Simulation summary

| Crystal | Space group | Case | Functional | Result |
|---|---|---|---|---|
| (10-10)-oriented V<sub>2</sub>Zr surface | P6<sub>3</sub>/mmc, hexagonal | 8.9 Å thick | r2SCAN | mean distance to the nearest neighbour 2.619 Å; distance between the film's outermost nuclei 7.494 Å; shortest distance between two atoms 2.396 Å |
| Ag<sub>3</sub>Pt | - | (010)-oriented slab, ~8 Å thick ({110} of the parent cubic lattice), outermost Ag replaced by Au | PBEsol | mean distance to the nearest neighbour 2.743 Å; height between the outermost atoms 7.009 Å; distance from a replaced site to the nearest atom of the rest of the film 2.751 Å |
| (110)-oriented Mo<sub>3</sub>Nb<sub>2</sub>W<sub>6</sub> surface | C2/m, monoclinic | 13.2 Å thick | r2SCAN | mean distance to the nearest neighbour 2.689 Å; distance between the film's outermost nuclei 12.72 Å; shortest distance between two atoms 2.618 Å |
| MgLa2IrO6 | P21/c | (010) surface, 8.4 Å film | r2SCAN | mean distance to the nearest neighbour 2.060 Å; distance between the film's outermost nuclei 7.640 Å; shortest distance between two atoms 1.918 Å |
| (010)-oriented Al<sub>4</sub>AuBa<sub>2</sub>Pt surface | Amm2, orthorhombic | 6.4 Å thick | r2SCAN | mean distance to the nearest neighbour 2.663 Å; distance between the film's outermost nuclei 5.509 Å; shortest distance between two atoms 2.405 Å |
| (11-20)-oriented As<sub>2</sub>HfP<sub>2</sub>Ti<sub>3</sub> surface | P3m1, trigonal | 7.1 Å thick | r2SCAN | mean distance to the nearest neighbour 2.426 Å; distance between the film's outermost nuclei 5.825 Å; shortest distance between two atoms 2.344 Å |
| (10-10)-oriented GaNiTa surface | P-62m, hexagonal | 16.3 Å thick | r2SCAN | mean distance to the nearest neighbour 2.447 Å; distance between the film's outermost nuclei 14.90 Å; shortest distance between two atoms 2.351 Å |
| (100)-oriented Hf<sub>3</sub>Lu<sub>4</sub>O<sub>12</sub> surface | P-1, triclinic | 12.0 Å thick | HSE06 | mean distance to the nearest neighbour 2.061 Å; distance between the film's outermost nuclei 10.94 Å; shortest distance between two atoms 1.917 Å |
| (110)-oriented Co<sub>3</sub>Fe<sub>5</sub>NiPd surface | P4mm, tetragonal | 5.7 Å thick | PBEsol | mean distance to the nearest neighbour 2.391 Å; distance between the film's outermost nuclei 4.056 Å; shortest distance between two atoms 2.325 Å |
| (110)-oriented Cs<sub>2</sub>STe<sub>2</sub>Zn<sub>2</sub> surface | C2/m, monoclinic | 12.4 Å thick | HSE06 | mean distance to the nearest neighbour 2.701 Å; distance between the film's outermost nuclei 12.03 Å; shortest distance between two atoms 2.242 Å |
| BaAg2GaGe | - | (100) film, about 9 Å thick (on the ordered crystal's own axes), with Cu for the outermost Ag | PBEsol | mean distance to the nearest neighbour 2.598 Å; height between the outermost atoms 8.046 Å; distance from a replaced site to the nearest atom of the rest of the film 2.319 Å |
| ErPd2Si2 | I4/mmm | (100) surface, 8.2 Å film | PBEsol | mean distance to the nearest neighbour 2.502 Å; distance between the film's outermost nuclei 6.389 Å; shortest distance between two atoms 2.339 Å |
| (110)-oriented ordered Ta<sub>0.25</sub>Nb<sub>0.75</sub>Ru surface | P4/mmm, tetragonal | 4.3 Å thick | r2SCAN | mean distance to the nearest neighbour 2.604 Å; distance between the film's outermost nuclei 2.203 Å; shortest distance between two atoms 2.597 Å |
| (100)-oriented As<sub>4</sub>BeSn<sub>2</sub>Zn surface | I-4, tetragonal | 5.7 Å thick | HSE06 | mean distance to the nearest neighbour 2.390 Å; distance between the film's outermost nuclei 5.178 Å; shortest distance between two atoms 2.198 Å |
| Al2Se3 | Imm2 | (110) surface, 10.9 Å film | HSE06 | mean distance to the nearest neighbour 2.328 Å; distance between the film's outermost nuclei 9.833 Å; shortest distance between two atoms 2.272 Å |
| (110)-oriented Fe<sub>5</sub>TaTi<sub>4</sub> surface | P4/mmm, tetragonal | 4.2 Å thick | PBEsol | mean distance to the nearest neighbour 2.367 Å; distance between the film's outermost nuclei 2.181 Å; shortest distance between two atoms 2.341 Å |
| (0001)-oriented Ta<sub>5</sub>W<sub>2</sub> surface | R-3m, rhombohedral | 6.5 Å thick | r2SCAN | mean distance to the nearest neighbour 2.624 Å; distance between the film's outermost nuclei 5.072 Å; shortest distance between two atoms 2.536 Å |
| (100)-oriented AgBaMg<sub>2</sub>Si surface | I4mm, tetragonal | 6.8 Å thick | r2SCAN | mean distance to the nearest neighbour 2.822 Å; distance between the film's outermost nuclei 4.655 Å; shortest distance between two atoms 2.604 Å |
| (110)-oriented CoGa<sub>4</sub>Rh<sub>3</sub> surface | P4/mmm, tetragonal | 6.3 Å thick | r2SCAN | mean distance to the nearest neighbour 2.528 Å; distance between the film's outermost nuclei 4.398 Å; shortest distance between two atoms 2.438 Å |
| Cu4As | I4/m | (101) surface, 9.3 Å film | PBEsol | mean distance to the nearest neighbour 2.437 Å; distance between the film's outermost nuclei 8.067 Å; shortest distance between two atoms 2.351 Å |
| (010)-oriented MoNbW<sub>3</sub> surface | Fmm2, orthorhombic | 4.5 Å thick | r2SCAN | mean distance to the nearest neighbour 2.578 Å; distance between the film's outermost nuclei 2.431 Å; shortest distance between two atoms 2.500 Å |
| (11-20)-oriented Cd<sub>2</sub>Se<sub>3</sub>TeZn<sub>2</sub> surface | R3m, rhombohedral | 6.3 Å thick | HSE06 | mean distance to the nearest neighbour 2.517 Å; distance between the film's outermost nuclei 4.673 Å; shortest distance between two atoms 2.392 Å |
| MgPtIn4 | I4/mcm | (100) surface, 10.3 Å film | PBEsol | mean distance to the nearest neighbour 2.768 Å; distance between the film's outermost nuclei 8.990 Å; shortest distance between two atoms 2.751 Å |
| (100)-oriented Ni<sub>2</sub>Si<sub>2</sub>Zr surface | P4/nmm, tetragonal | 3.8 Å thick | r2SCAN | mean distance to the nearest neighbour 2.343 Å; distance between the film's outermost nuclei 2.233 Å; shortest distance between two atoms 2.259 Å |
| (001)-oriented MnNi<sub>2</sub> surface | I4<sub>1</sub>/amd, tetragonal | 10.8 Å thick | PBEsol | mean distance to the nearest neighbour 2.446 Å; distance between the film's outermost nuclei 8.976 Å; shortest distance between two atoms 2.422 Å |
| (11-20)-oriented AsIn<sub>4</sub>N<sub>3</sub> surface | P3m1, trigonal | 5.5 Å thick | r2SCAN | mean distance to the nearest neighbour 2.169 Å; distance between the film's outermost nuclei 4.953 Å; shortest distance between two atoms 2.063 Å |
| (010)-oriented As<sub>3</sub>CuGe<sub>2</sub> surface | Imm2, orthorhombic | 17.7 Å thick | r2SCAN | mean distance to the nearest neighbour 2.403 Å; distance between the film's outermost nuclei 16.42 Å; shortest distance between two atoms 2.340 Å |
| Ca4PdAu2Ag | R-3m | (11-20) surface, 5.0 Å film | r2SCAN | mean distance to the nearest neighbour 2.876 Å; distance between the film's outermost nuclei 2.912 Å; shortest distance between two atoms 2.823 Å |
| Ga<sub>2</sub>Ni<sub>2</sub>Sr | - | (001)-oriented slab, about 9 Å thick, orientation given in the ordered crystal's axes, with gold in place of the outermost nickel | PBEsol | mean distance to the nearest neighbour 2.514 Å; height between the outermost atoms 9.144 Å; distance from a replaced site to the nearest atom of the rest of the film 2.512 Å |
| (11-20)-oriented Sc<sub>3</sub>Zr surface | P-6m2, hexagonal | 8.1 Å thick | r2SCAN | mean distance to the nearest neighbour 3.072 Å; distance between the film's outermost nuclei 6.564 Å; shortest distance between two atoms 3.005 Å |
| (001)-oriented AgF<sub>4</sub>Mg surface | P2<sub>1</sub>/c, monoclinic | 10.8 Å thick | r2SCAN | mean distance to the nearest neighbour 1.970 Å; distance between the film's outermost nuclei 9.885 Å; shortest distance between two atoms 1.899 Å |
| HgZnS2 | R3m | (11-20) surface, 4.0 Å film | HSE06 | mean distance to the nearest neighbour 2.320 Å; distance between the film's outermost nuclei 2.536 Å; shortest distance between two atoms 2.260 Å |